Within r2SCAN on HSE06 geometries, a pair made of S at a substitutional site and the Cl interstitial in diamond cubic Si [Fd-3m] (charge 0, spin 1/2, about Cs symmetry, nucleus: Si with 4 Si at 2.34 to 2.36 Å, 3.44 Å from the atom with the most spin, mean of 2 alike) (remark: the isotropic part lacks core polarization) is found to have an isotropic ²⁹Si hyperfine coupling a of -23.1 MHz and an axial ²⁹Si hyperfine coupling b (A∥ = a + 2b) of 1.26 MHz.